DFT results

AgAlS2 in P3m1 / r²SCAN / electron band mass: 0.27 mₑ
LaN2OTa in Pmc21 / r²SCAN / electron band mass: 0.61 mₑ
AsS4Tl3 in Pnma / r2SCAN+rVV10 / electron band mass: 1.50 mₑ
FrK2O8P2Yb in P-3m1 / r²SCAN / electron band mass: 28.00 mₑ